Relaxed structures from a DFT study of a regular As-As bond near the interface of Al2O3 on As-terminated GaAs(001)

They can include metastable forms and reference structures, such as a clean host or a free molecule. Learned potentials proposed many of the starting structures, and made any amorphous part.

A reaction's end (Al56As56Ga48H5O78, charge +1), relaxed in r2SCAN:
243
Lattice="11.3358 0 0 0 11.3358 0 -0.0883 -0.3394 31.3893" pbc="T T T"
As 9.494 3.439 0.34
As 3.698 3.556 0.283
As 1.048 6.469 0.282
As 7.496 7.256 0.349
As 0.846 0.421 0.375
H 11.327 5.434 0.629
As 10.313 10.047 0.571
As 7.669 1.749 0.791
As 4.629 9.951 0.753
H 5.622 11.046 1.044
Ga 5.513 2.789 1.735
Ga 2.716 5.278 1.705
Ga 8.407 5.342 1.668
Ga 11.175 2.445 1.844
Ga 0.008 8.082 1.819
Ga 5.846 8.14 1.9
Ga 2.69 11 1.906
Ga 8.647 11.125 2.066
As 4.215 6.731 3.114
As 4.197 1.18 3.17
As 1.335 3.886 3.191
As 7.006 4.04 3.239
As 9.835 6.726 3.182
As 1.402 9.483 3.291
As 7.132 9.66 3.324
As 9.996 1.131 3.5
Ga 2.788 2.535 4.646
Ga 11.271 5.325 4.617
Ga 5.609 11.077 4.636
Ga 8.425 2.593 4.701
Ga 5.587 5.404 4.664
Ga 2.862 8.1 4.657
Ga 8.514 8.172 4.687
Ga 0.059 10.936 4.774
As 1.395 6.71 6.042
As 4.23 9.602 6.04
As 1.445 1.089 6.105
As 7.031 1.122 6.07
As 4.197 3.951 6.065
As 9.874 3.965 6.094
As 7.037 6.79 6.073
As 9.915 9.56 6.121
Ga 5.618 2.538 7.485
Ga 11.304 2.5 7.482
Ga 2.79 5.333 7.512
Ga 8.451 5.369 7.505
Ga 0.004 8.132 7.492
Ga 5.638 8.212 7.491
Ga 2.84 10.999 7.518
Ga 8.467 11.016 7.484
As 4.245 1.103 8.91
As 9.887 1.088 8.896
As 1.375 3.906 8.91
As 7.04 3.935 8.898
As 4.218 6.78 8.89
As 9.895 6.76 8.902
As 1.4 9.564 8.892
As 7.06 9.605 8.908
Ga 2.807 2.498 10.328
Ga 8.461 2.512 10.312
Ga 11.283 5.322 10.319
Ga 5.639 5.371 10.309
Ga 2.804 8.169 10.337
Ga 8.477 8.171 10.319
Ga 5.668 11.041 10.331
Ga 11.298 10.965 10.299
As 1.385 1.041 11.689
As 4.229 3.958 11.71
As 9.831 3.954 11.731
As 1.38 6.719 11.724
As 7.075 6.749 11.743
As 4.231 9.62 11.705
As 9.869 9.574 11.743
As 7.092 1.092 11.763
Ga 11.245 2.454 13.021
Ga 5.685 2.582 13.113
Ga 11.255 8.093 13.121
Ga 5.671 8.226 13.09
Ga 2.796 5.322 13.171
Ga 2.825 11.012 13.155
Ga 8.491 10.991 13.219
Ga 8.436 5.338 13.256
As 1.354 3.774 14.436
As 9.949 1.098 14.547
As 4.255 1.2 14.485
As 4.279 6.818 14.507
As 1.373 9.497 14.466
As 7.031 9.55 14.613
As 7.028 3.896 14.694
As 9.902 6.732 14.671
Ga 11.222 5.035 15.906
Ga 2.819 8.18 15.927
Ga 0.105 10.98 15.904
Ga 5.656 11.139 15.901
Ga 2.793 2.501 15.993
Ga 5.476 5.314 16.026
Ga 8.53 2.433 16.084
Ga 8.53 8.229 16.116
As 1.908 6.063 17.016
As 3.698 10.202 17.144
As 9.565 10.154 17.133
As 1.846 0.613 17.396
As 3.693 4.345 17.442
As 7.037 1.021 17.543
As 10.128 3.581 17.5
As 7.045 6.69 17.487
H 5.939 2.106 17.726
H 1.406 6.277 18.433
Al 8.694 5.208 18.561
Al 10.046 9.839 19.391
Al 4.251 10.253 19.484
O 9.742 6.111 19.653
Al 6.406 7.388 19.706
O 10.914 8.327 19.933
O 5.08 8.728 20.007
O 5.314 0.279 20.08
O 8.186 4.339 20.132
O 8.419 10.129 20.11
O 2.735 1.986 20.245
O 2.253 7.497 20.211
O 2.586 10.308 20.163
Al 7.273 0.123 20.257
Al 1.487 0.566 20.374
O 5.482 3.24 20.407
O 5.142 6.249 20.44
Al 1.205 9.07 20.368
O 0.067 10.649 20.397
O 8.261 1.598 20.548
Al 4.449 1.785 20.554
O 0.266 1.957 20.585
O 0.363 4.627 20.592
Al 1.555 5.912 20.736
Al 3.957 7.544 20.688
Al 7.249 3.065 20.791
O 2.849 4.682 20.783
O 7.755 7.74 20.774
Al 1.542 3.264 20.903
Al 9.894 4.751 20.881
Al 9.602 7.419 20.88
Al 4.598 4.69 21.111
Al 9.991 1.656 21.258
Al 7.884 9.235 21.836
O 9.703 3.267 22.043
O 9.747 6.053 22.128
O 9.617 8.893 22.13
O 1.078 9.052 22.146
O 7.204 10.913 22.099
O 1.781 0.606 22.257
O 4.407 1.682 22.329
Al 10.946 10.117 22.35
O 3.781 7.704 22.426
O 10.148 0.399 22.478
O 1.343 6.366 22.468
O 7.013 2.906 22.575
O 4.845 4.512 22.836
O 1.494 3.433 22.853
Al 3.408 0.376 22.999
Al 2.084 7.909 22.987
O 4.141 10.225 22.978
O 6.696 8.513 23.157
Al 4.954 8.792 23.252
Al 5.449 2.603 23.421
Al 8.576 3.055 23.389
Al 1.357 1.79 23.532
Al 1.329 5.05 23.642
Al 7.51 0.216 23.727
Al 9.538 5.937 23.84
O 8.639 1.542 24.21
O 11.206 10.316 24.161
O 8.514 4.507 24.346
O 6.015 0.925 24.361
O 8.757 7.374 24.447
Al 10.05 0.397 24.479
O 2.746 1.122 24.48
O 8.653 10.405 24.544
O -0.025 1.794 24.571
Al 4.604 5.042 24.567
O 11.11 5.37 24.587
O 2.76 5.581 24.569
O 2.066 8.463 24.653
Al 6.747 7.654 24.806
O 4.963 3.308 24.936
O 4.938 8.222 24.928
O 6.288 5.92 25.007
Al 9.12 8.88 25.319
Al 0.782 9.504 25.367
Al 7.515 4.889 25.804
Al 3.493 8.975 25.784
Al 5.61 0.342 25.984
O 4.243 10.574 25.963
Al 2.853 0.523 26.163
Al -0.001 1.959 26.339
O 7.585 8.492 26.265
O 10.734 8.733 26.271
Al 10.831 5.125 26.378
Al 2.718 6.005 26.352
O 1.893 10.34 26.379
O 10.31 0.503 26.46
O 4.137 5.012 26.484
O 9.012 5.603 26.608
Al 4.739 3.365 26.706
O 4.467 1.499 26.84
O 1.71 1.857 26.809
O 6.966 0.003 26.937
O 10.633 3.468 26.892
O 6.582 3.827 26.936
O 3.156 7.653 26.944
O 1.114 5.602 26.951
Al 7.723 8.379 27.993
Al 11.128 8.669 28.082
Al 10.328 0.294 28.222
O 3.724 3.13 28.428
Al 8.843 5.63 28.387
Al 1.774 2.366 28.545
O 7.44 6.709 28.512
Al 6.943 0.094 28.648
O 9.425 8.573 28.613
O 0.19 10.331 28.648
O 11.151 1.774 28.685
Al 6.843 3.544 28.694
O 10.539 5.464 28.719
O 1.032 7.593 28.682
Al 2.954 7.682 28.733
Al 4.451 1.374 28.751
Al 10.533 3.515 28.815
O 8.55 3.941 28.854
Al 1.029 5.718 28.913
O 6.241 1.92 28.953
O 5.161 -0.247 29.09
O 8.817 -0.006 29.076
O 2.659 0.873 29.065
O 1.023 3.861 29.126
O 2.896 5.875 29.083
O 7.139 9.513 29.245
O 4.841 7.768 29.272
O 2.923 9.412 29.328
O 5.686 4.828 29.357
Al 1.74 10.734 29.543
Al 3.923 4.48 29.623
Al 6.102 6.543 29.743
Al 4.714 9.517 29.756
Al 8.841 9.719 29.936
H 7.348 0.833 30.803

A reaction's end (Al56As56Ga48H5O78, charge +1), relaxed in r2SCAN:
243
Lattice="11.3358 0 0 0 11.3358 0 -0.0883 -0.3394 31.3893" pbc="T T T"
As 9.574 3.442 0.21
As 3.667 3.512 0.238
As 1.167 6.544 0.301
As 7.602 7.361 0.324
As 0.904 0.405 0.382
H 0.095 5.495 0.54
As 10.354 10.019 0.561
As 4.893 10.129 0.788
As 6.621 0.592 0.99
Ga 8.61 5.329 1.495
Ga 11.197 2.509 1.71
Ga 2.734 5.259 1.706
Ga 5.402 2.722 1.772
Ga 0.079 8.072 1.848
Ga 5.95 8.153 1.927
Ga 2.769 11.032 1.913
Ga 8.643 10.901 2.148
As 7.094 3.988 3.045
As 4.27 6.721 3.068
As 1.363 3.845 3.185
As 9.888 6.697 3.175
As 4.169 1.167 3.289
As 1.473 9.49 3.279
As 9.975 1.144 3.354
As 7.178 9.523 3.498
Ga 5.668 5.323 4.549
Ga 8.438 2.572 4.615
Ga 11.311 5.287 4.601
Ga 2.901 8.065 4.64
Ga 2.753 2.53 4.715
Ga 0.04 10.958 4.69
Ga 5.635 11.035 4.696
Ga 8.58 8.035 4.777
As 4.249 3.943 6.032
As 1.429 6.681 6.026
As 1.411 1.05 6.111
As 7.077 1.116 6.054
As 9.884 3.921 6.057
As 7.051 6.673 6.083
As 9.966 9.541 6.098
As 4.242 9.554 6.058
Ga 5.645 2.516 7.466
Ga 11.294 2.472 7.479
Ga 2.832 5.311 7.492
Ga 8.478 5.294 7.512
Ga 0.045 8.112 7.478
Ga 5.666 8.149 7.478
Ga 2.834 10.963 7.511
Ga 8.502 10.987 7.463
As 4.258 1.076 8.881
As 9.898 1.056 8.902
As 1.397 3.88 8.882
As 7.059 3.887 8.911
As 4.24 6.746 8.895
As 9.918 6.729 8.876
As 1.419 9.531 8.903
As 7.085 9.567 8.878
Ga 2.822 2.47 10.308
Ga 8.473 2.469 10.323
Ga -0.029 5.296 10.297
Ga 5.66 5.335 10.31
Ga 2.825 8.137 10.339
Ga 8.5 8.138 10.299
Ga -0.024 10.935 10.3
Ga 5.683 11.006 10.301
As 1.402 1.016 11.68
As 4.239 3.926 11.702
As 9.851 3.929 11.717
As 1.393 6.689 11.718
As 7.095 6.723 11.735
As 9.88 9.542 11.737
As 4.251 9.595 11.695
As 7.097 1.051 11.756
Ga 11.259 2.43 13.011
Ga 5.694 2.549 13.103
Ga 11.267 8.063 13.115
Ga 5.688 8.199 13.081
Ga 2.841 10.986 13.145
Ga 2.806 5.291 13.162
Ga 8.456 5.311 13.246
Ga 8.498 10.959 13.213
As 1.363 3.748 14.432
As 9.956 1.073 14.536
As 4.266 1.173 14.48
As 4.287 6.793 14.495
As 1.384 9.473 14.457
As 7.039 9.524 14.611
As 7.039 3.869 14.681
As 9.914 6.707 14.669
Ga 11.231 5.01 15.904
Ga 2.828 8.155 15.919
Ga 0.113 10.958 15.894
Ga 5.662 11.113 15.899
Ga 2.801 2.475 15.983
Ga 5.485 5.288 16.011
Ga 8.538 2.409 16.077
Ga 8.538 8.205 16.112
As 1.923 6.033 17.013
As 9.567 10.137 17.122
As 3.698 10.182 17.137
As 1.849 0.595 17.386
As 3.708 4.316 17.432
As 7.037 1.004 17.542
As 10.126 3.565 17.499
As 7.039 6.674 17.477
H 5.94 2.091 17.72
H 1.424 6.239 18.435
Al 8.689 5.196 18.552
Al 10.037 9.84 19.384
Al 4.239 10.258 19.475
O 9.734 6.105 19.642
Al 6.387 7.387 19.688
O 10.9 8.325 19.931
O 5.072 8.735 20.001
O 5.295 0.287 20.078
O 8.178 4.335 20.126
O 8.412 10.136 20.105
Al 7.26 0.128 20.24
O 2.72 1.984 20.25
O 2.243 7.503 20.195
O 2.58 10.306 20.167
Al 1.481 0.559 20.391
O 5.47 3.246 20.412
O 5.122 6.256 20.432
Al 1.193 9.07 20.362
O 0.061 10.645 20.391
O 8.242 1.601 20.559
Al 4.435 1.792 20.557
O 0.255 1.947 20.609
O 0.349 4.624 20.587
Al 1.543 5.913 20.711
Al 3.942 7.557 20.682
Al 7.238 3.071 20.798
O 2.835 4.679 20.771
O 7.735 7.742 20.754
Al 1.527 3.264 20.901
Al 9.882 4.749 20.878
Al 9.58 7.415 20.864
Al 4.581 4.699 21.104
Al 9.972 1.65 21.272
Al 7.86 9.236 21.82
O 9.691 3.267 22.048
O 9.722 6.056 22.117
O 9.588 8.879 22.117
O 1.062 9.051 22.142
O 7.173 10.913 22.086
O 1.792 0.599 22.269
O 4.402 1.703 22.337
Al 10.916 10.086 22.344
O 1.34 6.37 22.44
O 3.766 7.725 22.419
O 10.121 0.365 22.467
O 7.001 2.94 22.583
O 4.825 4.534 22.835
O 1.483 3.437 22.853
Al 3.417 0.397 23.024
Al 2.067 7.909 22.987
O 4.133 10.24 23.035
O 6.679 8.514 23.146
Al 4.941 8.797 23.255
Al 5.429 2.663 23.415
Al 8.566 3.078 23.402
Al 1.356 1.792 23.521
Al 1.322 5.064 23.624
Al 7.469 0.229 23.711
Al 9.535 5.964 23.832
O 8.617 1.544 24.187
O 11.125 10.244 24.17
Al 10.008 0.371 24.444
O 5.99 0.941 24.373
O 8.524 4.53 24.361
O 8.756 7.399 24.448
O 2.741 1.154 24.499
O -0.043 1.709 24.52
Al 4.603 5.092 24.571
O 11.117 5.417 24.552
O 2.736 5.604 24.564
O 8.598 10.422 24.551
O 2.04 8.459 24.655
Al 6.748 7.676 24.802
O 4.978 3.353 24.945
O 4.923 8.236 24.933
O 6.312 5.943 25.006
Al 9.12 8.905 25.32
Al 0.748 9.485 25.38
Al 7.545 4.928 25.832
Al 3.468 8.997 25.78
Al 5.565 0.375 25.989
O 4.215 10.592 26.023
Al 2.802 0.544 26.182
Al -0.069 1.968 26.265
Al 10.84 5.088 26.328
O 7.571 8.527 26.256
O 10.706 8.749 26.314
O 4.154 5.102 26.448
Al 2.693 6.041 26.351
O 1.864 10.347 26.359
O 10.265 0.517 26.509
O 9.057 5.64 26.63
Al 4.762 3.459 26.709
O 10.623 3.461 26.74
O 4.434 1.538 26.844
O 1.616 1.828 26.839
O 6.858 0.013 27.017
O 6.589 3.884 26.97
O 1.083 5.635 26.967
O 3.135 7.689 26.953
Al 7.689 8.42 27.98
Al 11.092 8.722 28.124
Al 10.305 0.34 28.28
O 3.88 3.273 28.373
Al 8.879 5.648 28.403
O 7.46 6.742 28.498
Al 1.496 2.307 28.576
O 9.366 8.665 28.637
Al 7.015 0.237 28.691
Al 4.379 1.569 28.707
Al 6.831 3.603 28.741
O 1.019 7.647 28.7
Al 2.937 7.707 28.739
O 0.207 10.384 28.668
O 11.06 1.835 28.823
O 8.509 4.01 28.92
O 10.534 5.49 28.899
Al 1.017 5.737 28.905
O 2.631 0.952 29.045
O 6.252 1.95 28.982
O 8.783 -0.001 29.144
O 2.883 5.905 29.056
O 1.043 3.886 29.198
O 6.99 9.552 29.222
O 4.853 7.709 29.301
O 3.027 9.446 29.337
O 5.089 -0.092 29.353
Al 10.489 3.6 29.383
O 5.705 4.873 29.443
Al 3.925 4.541 29.631
Al 1.788 10.745 29.552
Al 6.172 6.557 29.77
Al 4.84 9.412 29.797
Al 8.738 9.701 30.023
H 5.17 0.172 30.304
H 7.037 0.339 30.933

A reaction's end (Al56As56Ga48H5O78, charge +1), relaxed in r2SCAN:
243
Lattice="11.3358 0 0 0 11.3358 0 -0.0883 -0.3394 31.3893" pbc="T T T"
As 9.56 3.425 0.213
As 3.603 3.528 0.283
As 1.145 6.575 0.304
As 0.865 0.447 0.429
As 7.373 7.254 0.352
H 0.066 5.529 0.528
As 10.351 10.064 0.613
As 4.815 10.175 0.773
As 6.541 0.61 0.932
Ga 8.547 5.296 1.506
Ga 2.691 5.279 1.727
Ga 11.153 2.527 1.763
Ga 5.354 2.706 1.771
Ga 0.054 8.08 1.867
Ga 5.81 8.185 1.941
Ga 2.734 11.048 1.945
Ga 8.54 10.96 2.109
As 7.034 3.981 3.057
As 4.189 6.739 3.111
As 1.314 3.874 3.212
As 9.823 6.715 3.158
As 4.118 1.191 3.317
As 1.427 9.507 3.304
As 9.903 1.147 3.365
As 7.113 9.543 3.47
Ga 8.382 2.581 4.634
Ga 5.619 5.341 4.557
Ga 11.244 5.309 4.608
Ga 2.702 2.552 4.736
Ga 2.838 8.081 4.679
Ga 5.586 11.048 4.7
Ga 11.315 10.971 4.701
Ga 8.515 8.062 4.76
As 4.204 3.96 6.046
As 1.362 6.694 6.046
As 1.357 1.065 6.119
As 7.024 1.124 6.069
As 9.832 3.935 6.067
As 7.007 6.692 6.083
As 4.197 9.572 6.072
As 9.908 9.55 6.101
Ga 5.598 2.53 7.478
Ga 11.247 2.489 7.489
Ga 2.783 5.327 7.502
Ga 8.43 5.313 7.518
Ga -0.014 8.129 7.491
Ga 5.622 8.164 7.486
Ga 2.787 10.982 7.519
Ga 8.455 10.999 7.472
As 4.213 1.09 8.891
As 9.855 1.069 8.909
As 1.355 3.893 8.892
As 7.016 3.902 8.918
As 9.871 6.741 8.888
As 4.197 6.761 8.901
As 1.374 9.545 8.908
As 7.044 9.579 8.889
Ga 2.783 2.486 10.317
Ga 8.434 2.484 10.328
Ga 11.268 5.311 10.305
Ga 5.62 5.351 10.315
Ga 2.786 8.154 10.344
Ga 8.459 8.152 10.311
Ga 5.643 11.02 10.308
Ga 11.273 10.951 10.307
As 1.367 1.029 11.688
As 4.205 3.94 11.709
As 9.816 3.941 11.723
As 1.36 6.701 11.724
As 7.058 6.735 11.743
As 4.216 9.607 11.701
As 9.847 9.554 11.743
As 7.062 1.064 11.762
Ga 11.229 2.445 13.017
Ga 5.664 2.564 13.108
Ga 11.239 8.078 13.12
Ga 5.655 8.214 13.088
Ga 2.777 5.306 13.169
Ga 2.811 11.001 13.151
Ga 8.469 10.972 13.218
Ga 8.425 5.324 13.251
As 1.339 3.759 14.436
As 9.931 1.085 14.539
As 4.24 1.186 14.486
As 4.262 6.804 14.505
As 1.36 9.484 14.464
As 7.015 9.534 14.615
As 7.014 3.88 14.687
As 9.89 6.716 14.67
Ga 11.21 5.021 15.907
Ga 2.805 8.169 15.927
Ga 0.09 10.97 15.897
Ga 5.644 11.128 15.899
Ga 2.78 2.489 15.991
Ga 5.464 5.299 16.018
Ga 8.517 2.42 16.079
Ga 8.52 8.213 16.111
As 1.899 6.046 17.02
As 9.548 10.145 17.123
As 3.687 10.193 17.139
As 1.833 0.603 17.392
As 3.686 4.33 17.439
As 7.028 1.01 17.542
As 10.116 3.565 17.499
As 7.039 6.674 17.478
H 5.93 2.095 17.729
H 1.393 6.246 18.441
Al 8.693 5.202 18.557
Al 10.051 9.845 19.377
Al 4.261 10.26 19.471
O 9.748 6.111 19.639
Al 6.41 7.391 19.69
O 10.918 8.33 19.921
O 5.093 8.735 19.992
O 5.315 0.288 20.077
O 8.189 4.347 20.136
O 8.434 10.143 20.111
Al 7.278 0.13 20.25
O 2.743 1.996 20.232
O 2.267 7.506 20.19
O 2.598 10.309 20.152
Al 1.216 9.074 20.347
Al 1.501 0.568 20.36
O 5.488 3.254 20.416
O 5.149 6.256 20.433
O 0.08 10.649 20.38
Al 4.455 1.798 20.549
O 8.255 1.609 20.555
O 0.275 1.957 20.6
O 0.368 4.632 20.586
Al 1.565 5.918 20.706
Al 3.967 7.555 20.674
Al 7.252 3.079 20.806
O 2.859 4.688 20.768
O 7.758 7.75 20.756
Al 1.55 3.273 20.891
Al 9.898 4.757 20.877
Al 9.603 7.422 20.861
Al 4.603 4.704 21.117
Al 9.99 1.663 21.26
Al 7.89 9.238 21.829
O 9.707 3.276 22.046
O 9.735 6.064 22.117
O 9.62 8.882 22.122
O 1.088 9.053 22.126
O 7.198 10.911 22.093
O 1.824 0.596 22.235
O 4.424 1.695 22.327
Al 10.946 10.104 22.319
O 10.128 0.374 22.446
O 1.365 6.374 22.438
O 3.799 7.711 22.413
O 7.018 2.938 22.592
O 1.52 3.444 22.842
O 4.845 4.537 22.847
Al 3.446 0.371 22.993
Al 2.1 7.914 22.964
O 4.182 10.224 22.987
O 6.719 8.505 23.162
Al 4.979 8.781 23.249
Al 5.448 2.633 23.425
Al 8.587 3.08 23.404
Al 1.403 1.789 23.49
Al 1.34 5.068 23.62
Al 7.506 0.229 23.715
Al 9.541 5.965 23.83
O 11.195 10.298 24.13
O 8.649 1.547 24.187
Al 10.053 0.39 24.427
O 6.021 0.935 24.37
O 8.534 4.531 24.37
O 2.769 1.116 24.471
O 0.003 1.729 24.48
O 11.128 5.432 24.544
O 8.754 7.388 24.475
O 8.645 10.417 24.547
Al 4.604 5.063 24.587
O 2.748 5.602 24.578
O 2.093 8.482 24.626
Al 6.772 7.655 24.823
O 4.941 3.319 24.941
O 4.96 8.218 24.93
O 6.312 5.924 25.042
Al 9.134 8.904 25.328
Al 0.801 9.515 25.326
Al 7.546 4.896 25.849
Al 3.511 8.972 25.77
Al 5.613 0.349 25.991
O 4.252 10.571 25.973
Al 2.851 0.518 26.157
Al 0.017 1.983 26.224
O 10.758 8.762 26.243
Al 10.842 5.078 26.312
O 7.614 8.508 26.318
Al 2.694 6.017 26.367
O 1.886 10.337 26.375
O 10.327 0.544 26.461
O 4.123 5.033 26.483
Al 4.718 3.381 26.711
O 10.654 3.447 26.679
O 9.058 5.607 26.668
O 4.462 1.499 26.843
O 1.693 1.831 26.804
O 3.144 7.673 26.941
O 6.977 0.065 26.968
O 6.556 3.843 26.954
O 1.076 5.625 26.973
Al 7.834 8.29 28.027
Al 11.18 8.743 28.025
Al 10.319 0.432 28.217
O 3.707 3.138 28.402
Al 8.887 5.541 28.447
Al 1.71 2.371 28.53
Al 6.945 0.365 28.647
O 7.471 6.662 28.554
O 9.5 8.621 28.588
Al 4.405 1.385 28.743
Al 6.761 3.629 28.732
O 1.026 7.636 28.661
Al 2.932 7.721 28.729
O 0.139 10.41 28.674
O 11.165 1.861 28.801
O 10.548 5.4 28.939
Al 1.019 5.747 28.903
O 5.22 -0.255 29.041
O 8.766 0.028 29.047
O 6.178 1.992 28.999
O 8.428 3.963 28.965
O 2.643 0.886 29.07
O 2.885 5.92 29.054
O 1.141 3.898 29.235
O 4.833 7.852 29.269
O 5.571 4.867 29.354
O 2.868 9.454 29.364
Al 10.643 3.552 29.476
O 7.306 9.258 29.534
Al 3.819 4.475 29.623
Al 1.689 10.786 29.594
Al 6.037 6.544 29.722
Al 4.622 9.588 29.783
Al 9.065 9.809 29.917
H 7.178 8.607 30.326
H 6.868 0.366 30.862

A reaction's end (Al56As56Ga48H5O78, charge +1), relaxed in HSE06:
243
Lattice="11.3358 0 0 0 11.3358 0 -0.0883 -0.3394 31.3893" pbc="T T T"
As 9.488 3.448 0.34
As 3.692 3.554 0.273
As 1.028 6.449 0.264
As 7.508 7.28 0.34
As 0.836 0.422 0.37
H 11.311 5.417 0.63
As 10.32 10.061 0.565
As 7.682 1.766 0.789
As 4.634 9.965 0.751
H 5.627 11.064 1.04
Ga 5.514 2.794 1.724
Ga 2.715 5.284 1.69
Ga 8.404 5.354 1.659
Ga 11.173 2.457 1.841
Ga 0.005 8.081 1.798
Ga 5.844 8.143 1.889
Ga 2.686 11.003 1.899
Ga 8.645 11.132 2.06
As 4.212 6.736 3.103
As 4.195 1.185 3.157
As 1.338 3.894 3.182
As 7.004 4.048 3.228
As 9.834 6.734 3.173
As 1.396 9.483 3.278
As 7.128 9.666 3.313
As 9.996 1.136 3.494
Ga 2.789 2.539 4.64
Ga 11.27 5.331 4.61
Ga 2.86 8.105 4.649
Ga 5.605 11.083 4.627
Ga 8.421 2.601 4.692
Ga 5.584 5.409 4.658
Ga 8.512 8.181 4.68
Ga 0.058 10.939 4.768
As 1.393 6.715 6.037
As 4.228 9.607 6.034
As 1.444 1.093 6.1
As 7.029 1.128 6.064
As 4.196 3.957 6.061
As 9.873 3.97 6.088
As 7.036 6.796 6.068
As 9.912 9.566 6.118
Ga 5.618 2.543 7.482
Ga 11.302 2.504 7.478
Ga 2.788 5.339 7.511
Ga 8.45 5.375 7.502
Ga 0.003 8.138 7.49
Ga 5.637 8.218 7.488
Ga 2.839 11.004 7.517
Ga 8.464 11.023 7.482
As 4.245 1.109 8.91
As 9.886 1.095 8.897
As 1.373 3.911 8.91
As 7.04 3.94 8.898
As 4.217 6.786 8.89
As 9.895 6.764 8.902
As 1.399 9.57 8.893
As 7.058 9.611 8.909
Ga 2.807 2.504 10.331
Ga 8.46 2.517 10.317
Ga 11.283 5.327 10.322
Ga 5.638 5.376 10.311
Ga 2.803 8.175 10.341
Ga 8.477 8.176 10.32
Ga 5.667 11.047 10.335
Ga 11.297 10.97 10.302
As 1.385 1.046 11.695
As 4.229 3.962 11.715
As 9.829 3.961 11.739
As 1.381 6.723 11.731
As 7.078 6.753 11.747
As 4.229 9.627 11.711
As 9.867 9.581 11.748
As 7.092 1.096 11.77
Ga 11.244 2.459 13.028
Ga 5.685 2.586 13.121
Ga 11.253 8.098 13.126
Ga 5.675 8.233 13.091
Ga 2.798 5.327 13.179
Ga 2.824 11.019 13.166
Ga 8.491 10.996 13.231
Ga 8.435 5.343 13.267
As 1.355 3.779 14.445
As 4.255 1.204 14.499
As 4.287 6.823 14.509
As 1.372 9.502 14.476
As 9.95 1.102 14.561
As 7.032 9.553 14.625
As 7.03 3.896 14.707
As 9.9 6.741 14.682
Ga 11.219 5.042 15.912
Ga 2.821 8.18 15.923
Ga 0.101 10.979 15.921
Ga 5.657 11.142 15.914
Ga 2.79 2.505 16.004
Ga 5.48 5.319 16.03
Ga 8.532 2.433 16.104
Ga 8.532 8.236 16.133
As 1.92 6.065 17.005
As 3.685 10.211 17.145
As 9.535 10.189 17.143
As 1.854 0.607 17.407
As 3.687 4.362 17.442
As 10.137 3.584 17.513
As 7.051 6.684 17.497
As 7.032 1.024 17.563
H 5.934 2.108 17.748
H 1.441 6.319 18.419
Al 8.698 5.203 18.571
Al 10.037 9.838 19.397
Al 4.24 10.245 19.485
O 9.741 6.107 19.667
Al 6.396 7.38 19.714
O 10.902 8.328 19.932
O 5.064 8.714 19.999
O 5.305 0.269 20.084
O 8.189 4.332 20.138
O 8.412 10.123 20.115
O 2.24 7.48 20.227
O 2.575 10.292 20.165
Al 7.273 0.121 20.254
O 2.734 1.978 20.255
Al 1.487 0.558 20.383
O 5.483 3.231 20.415
Al 1.193 9.062 20.376
O 0.063 10.642 20.407
O 5.133 6.242 20.451
O 8.264 1.591 20.553
Al 4.447 1.777 20.561
O 0.267 1.948 20.595
O 0.365 4.621 20.605
Al 3.947 7.536 20.692
Al 7.254 3.057 20.794
O 2.849 4.669 20.799
Al 1.558 5.897 20.765
O 7.745 7.738 20.779
Al 1.539 3.254 20.917
Al 9.893 4.749 20.889
Al 9.593 7.416 20.887
Al 4.597 4.679 21.12
Al 9.992 1.651 21.266
Al 7.88 9.235 21.834
O 9.701 3.261 22.044
O 9.746 6.05 22.137
O 9.61 8.889 22.128
O 7.204 10.909 22.098
O 1.066 9.04 22.15
O 1.787 0.602 22.263
O 4.41 1.677 22.334
Al 10.938 10.109 22.348
O 3.78 7.707 22.427
O 10.15 0.393 22.481
O 1.346 6.358 22.487
O 7.015 2.9 22.575
O 4.847 4.496 22.842
O 1.487 3.427 22.865
Al 3.411 0.375 23.005
Al 2.085 7.907 22.988
O 4.13 10.22 22.991
O 6.691 8.515 23.16
Al 4.952 8.793 23.258
Al 5.452 2.604 23.418
Al 8.575 3.05 23.387
Al 1.357 1.782 23.534
Al 7.514 0.215 23.723
Al 1.327 5.042 23.658
Al 9.537 5.93 23.848
O 8.643 1.538 24.205
O 11.197 10.302 24.159
O 8.508 4.502 24.34
O 6.021 0.919 24.358
O 8.758 7.371 24.448
Al 10.051 0.39 24.475
O 2.746 1.122 24.481
O 8.654 10.405 24.543
O -0.02 1.777 24.574
Al 4.607 5.032 24.571
O 11.107 5.365 24.598
O 2.765 5.567 24.573
O 2.065 8.457 24.652
Al 6.748 7.656 24.805
O 4.984 3.304 24.939
O 4.94 8.227 24.932
O 6.286 5.922 25.003
Al 9.123 8.879 25.312
Al 0.781 9.498 25.361
Al 7.509 4.886 25.794
Al 3.488 8.979 25.779
Al 5.608 0.341 25.979
O 4.241 10.577 25.963
Al 2.855 0.516 26.158
Al 0.003 1.945 26.34
Al 2.728 6.002 26.35
O 7.594 8.49 26.262
O 10.737 8.731 26.268
Al 10.833 5.122 26.392
O 1.9 10.329 26.365
O 10.312 0.496 26.461
O 4.143 5.004 26.477
O 9.006 5.589 26.595
Al 4.749 3.362 26.706
O 4.467 1.498 26.836
O 1.711 1.841 26.811
O 6.957 0 26.933
O 10.64 3.458 26.882
O 6.586 3.831 26.938
O 1.125 5.595 26.943
O 3.161 7.651 26.939
Al 7.736 8.377 27.987
Al 11.133 8.669 28.076
Al 10.33 0.289 28.22
O 3.735 3.128 28.422
Al 8.84 5.618 28.368
Al 1.775 2.358 28.54
O 7.45 6.709 28.508
Al 6.943 0.085 28.639
O 9.434 8.573 28.609
O 0.194 10.329 28.645
Al 4.457 1.372 28.742
O 11.151 1.771 28.677
Al 6.845 3.543 28.691
O 10.544 5.456 28.669
O 1.035 7.589 28.673
Al 2.955 7.68 28.725
Al 10.54 3.511 28.789
O 6.243 1.917 28.945
O 8.553 3.938 28.852
Al 1.037 5.712 28.895
O 5.165 -0.249 29.091
O 8.817 -0.009 29.069
O 2.664 0.873 29.066
O 1.022 3.855 29.112
O 2.899 5.874 29.075
O 7.15 9.512 29.232
O 4.84 7.77 29.274
O 2.919 9.408 29.328
O 5.693 4.832 29.359
Al 1.742 10.735 29.542
Al 3.929 4.479 29.615
Al 6.108 6.549 29.739
Al 4.707 9.517 29.754
Al 8.846 9.719 29.927
H 7.371 0.871 30.792
